Calculated properties

1. hydroxylated α-Al2O3(0001), with 15.3 bridging OH per nm², surface Al atom (bonded to 5 O; 1.4 Å below the adsorbate-free surface's top heavy atom) beside intact adsorbed WF6, coverage 0.73 per nm²: HSE06 ΔSCF on r2SCAN+rVV10 geometries (remark: its lab check passed, but had no case like this; a bond of the surface opens) Al 2p3/2 core-level shift with respect to the substrate line 0.52 eV